Calculated properties

Compound  System  Theory  Remark  Result
Si-H bond scission in Si(OSiH3)(SiH3)2-H by water, helped by NH3, in aqueous solution (cluster model of native silicon oxide)  3 additional explicit water molecules, 1 M etchant, associative mechanism  ωB97M-V/C-PCM//B3LYP-D4  this method missed its lab check  Gibbs energy of the reactant complex relative to the separated reactants (25 °C) 38.3 kJ/mol; Gibbs energy of the first transition state relative to the separated reactants (Si-O forms and H transfer, 25 °C) 51.5 kJ/mol; Gibbs energy of the intermediate relative to the separated reactants (adduct, 25 °C) 44.2 kJ/mol; Gibbs energy of the second transition state relative to the separated reactants (Si-H breaks and H transfer, 25 °C) 72.8 kJ/mol; Gibbs energy of the product complex relative to the separated reactants (25 °C) -52.5 kJ/mol
Ge–Ge bond-breaking reaction of N(CH3)4⁺/OH⁻ with Ge(GeH3)3-GeH3, a cluster model for germanium, in water  1 M pre-complexed etchant, +3 explicit H2O, direct reaction, no adduct formed  ωB97M-V/C-PCM//B3LYP-D4  this method missed its lab check  Gibbs energy of the reactant complex relative to the separated reactants (25 °C) 39.9 kJ/mol; Gibbs energy of the intermediate relative to the separated reactants (with the bond broken and a new group on the center, 25 °C) 85.5 kJ/mol; Gibbs energy of the second transition state relative to the separated reactants (H transfer, 25 °C) 106.9 kJ/mol; Gibbs energy of the product complex relative to the separated reactants (25 °C) 44.9 kJ/mol